According to OFR2, Co4Ni2Cu (P3m1) has a mean density of states in a window of roughly ±0.4 eV centred on EF of 0.930 states/eV per atom, a spin polarization near the Fermi level of -63.69 % and a largest on-site spin moment of 1.760 μ_B.